DFT results

## trigonal SSe<sub>5</sub>Sn<sub>2</sub>Ti (space group P3m1, no. 156)
rev-vdW-DF2 results
formation energy: -0.6 eV/atom

## orthorhombic C<sub>2</sub>CrN<sub>2</sub>W<sub>3</sub> (space group Fmm2, no. 42), ε<sub>biax</sub> = -1.2% in the (001) plane
PBE results
V/N: 10 Å3/atom

## cubic titanium carbide (space group F-43m, no. 216), fixed SnC cell
PBEsol results
bulk modulus B<sub>0</sub>: 66 GPa
measured: unstrained TiC (NaCl structure, Fm-3m): bulk modulus 242.2 GPa (from elastic constants)

## orthorhombic BrGaS (space group Pmmn, no. 59)
HSE06@PBE results
theoretical smallest valence-to-conduction band gap at the same k-point: 2.270 eV

## Au5Ag (space group P2/m), +2.4% biaxial strain in the (001) plane
PET-OMAD-S (machine-learned potential) results
E<sub>strain</sub>: 7.934 meV/atom
average in-plane normal stress (+ tensile, − compressive): 3.035 GPa

## tetragonal Ca<sub>2</sub>O<sub>6</sub>TaTi (space group P4/mmm, no. 123)
PBE results
formation energy: -3.0 eV/atom

## cubic mercury telluride (space group F-43m, no. 216)
PET-MAD-S 1.6 (machine-learned potential) results
polycrystalline longitudinal sound velocity: 2.556 km s⁻¹
polycrystalline shear wave velocity: 1.086 km s⁻¹
Debye temperature from elastic constants: 111.1 K
measured: longitudinal speed of sound 2.76 km/s (298 K), Debye temperature 143 K (zincblende, T → 0 limit, from elastic constants, ultrasonic pulse superposition)

## Ga2AlN3 (space group R3), +2.4% biaxial strain in the (0001) plane, other dimensions held
PBE results
static relative permittivity: 11

## orthorhombic CoNi<sub>2</sub>Pt (space group Pmm2, no. 25)
PBEsol results
volumetric mass density: 13.04 g/cm^3
average nearest-neighbor distance: 2.499 angstrom
a-axis length: 2.612 angstrom
cell parameter along the b axis: 4.123 angstrom
c: 4.392 angstrom
average distance from the Co site to its 12 nearest neighbors: 2.558 angstrom

## cubic MgSc<sub>2</sub>Tl (space group Fm-3m, no. 225)
LDA (VWN) results
electronic DOS in a window of about ±0.2 eV centered on the Fermi energy: 1.024 states/eV per atom
average electron speed at the Fermi level: 1.908 10⁵ m/s

## gamma-Si3N4 (space group Fd-3m), at 1.5 GPa
PBEsol results
frequency of the lowest Γ-point optical mode (negative values denote imaginary frequencies): 310.6 cm-1
average ε<sub>∞</sub>: 5.287
measured: Si3N4 (phase not stated) at ambient pressure: electronic permittivity 4

## monoclinic MgO<sub>8</sub>Zn<sub>7</sub> (space group Pm, no. 6), under uniaxial strain of +1.6% in the [010] direction
PBEsol results
theoretical band gap E<sub>g</sub>: 0.8 eV

## monoclinic C<sub>2</sub>Mo<sub>3</sub>N<sub>2</sub>Nb (space group Pm, no. 6), ε<sub>biax</sub> = -1.6% in the (010) plane
LDA results
V/N: 10 Å3/atom

## Ag3FeNi2O6 (space group C2/m)
r2SCAN results
magnetic moment: 0.6 μB per atom

## tetragonal Ga<sub>4</sub>InP<sub>5</sub> (space group I-4, no. 82), fixed InGa<sub>4</sub>As<sub>5</sub> cell
LDA results
m<sub>e</sub>*: 0.04 m_e

## monoclinic HfO<sub>6</sub>SiSn (space group P2, no. 3), under uniaxial strain of +1% in the [010] direction
PBEsol results
E<sub>strain</sub>: 0.244 meV/atom
axial stress under uniaxial loading (tensile positive): 0.392 GPa

## PtNiGe2 (space group Pmc21), -1% uniaxial strain along [100]
PBE results
d<sub>max</sub> from Pt to its first coordination shell: 2.932 angstrom
average transverse strain: 0.335 %

## h-BN-type magnesium oxide
SevenNet-l3i5 (machine-learned potential) results
energy difference ΔE vs. the rock salt (B1) structure: 39.94 meV/atom

## monoclinic Hf<sub>2</sub>S<sub>8</sub>TiZr (space group P2/m, no. 10)
PET-OMat-S+D3(BJ) (machine-learned potential) results
remark: without LO-TO splitting
highest phonon wavenumber at q = 0 (without LO–TO splitting): 344 cm-1

## D022 niobium trialuminide, under uniaxial strain of +1.2% in the [001] direction
revPBE results
electronic DOS in a window of about ±0.2 eV centered on the Fermi energy: 0.135 states/eV per atom

## orthorhombic S<sub>8</sub>VW<sub>3</sub> (space group Pmm2, no. 25)
LDA results
remark: doubtful: it includes the strain energy of another functional's geometry
formation energy: -1.1 eV/atom

## rhombohedral Li<sub>2</sub>NbO<sub>6</sub>Ta (space group R-3, no. 148)
PBE results
theoretical band gap E<sub>g</sub>: 2.9 eV

## rhombohedral F<sub>6</sub>LiPt (space group R-3, no. 148)
SevenNet-l3i5 (machine-learned potential) results
V/N: 13 Å3/atom

## MgZnO2 (space group P4/mmm), -0.75% biaxial strain in the (100) plane
revPBE+D3(BJ) results
V/N: 10 Å3/atom

## trigonal Ge<sub>3</sub>Pb (space group P3m1, no. 156), fixed SnGe<sub>3</sub> cell
LDA results
electronic DOS in a window of about ±0.2 eV centered on the Fermi energy: 0.161 states/eV per atom

## WSiC2 (space group P-4m2)
PBE results
D(E<sub>F</sub>): 0.718 states/eV per atom
average electron speed at the Fermi level: 3.961 10⁵ m/s

## tetragonal perovskite barium titanate, ε<sub>biax</sub> = -1.5% in the (100) plane
revPBE results
m<sub>e</sub>*: 0.61 m_e
measured: BaTiO3 (P4mm): electron mass 6.5 m_e (n-type)

## cubic rubidium sulfide, P = 3 GPa
PBEsol results
a-axis length: 7.359 angstrom
volumetric mass density: 3.384 g/cm^3
average nearest-neighbor distance: 3.186 angstrom
minimum distance from S to its nearest neighbors: 3.186 angstrom
d<sub>max</sub> from S to its first coordination shell: 3.186 angstrom
volume change: -11.98 %
measured: Rb2S (C1, Fm-3m) at ambient pressure: density 2.912 g/cm³; Rb2S (antifluorite, Fm-3m) at ambient pressure: a = 7.65 Å

## A-type Y2O3 (space group P-3m1), at 10 GPa
PBE results
m<sub>e</sub>*: 0.81 m_e

## copper(I) iodide, two-dimensional structure, +3% in-plane uniaxial strain perpendicular to the shortest lattice vector
PBE results
E<sub>strain</sub>: 2.741 meV/atom
uniaxial stress (tension positive): 0.755 N/m

## VMo2CrN4 (space group P-3m1)
MACE-MPA-0 (machine-learned potential) results
remark: without LO-TO splitting
highest phonon wavenumber at q = 0 (without LO–TO splitting): 578 cm-1

## tetragonal NaTe<sub>2</sub>Tl (space group I-4m2, no. 119)
PBEsol results
formation energy: -0.3 eV/atom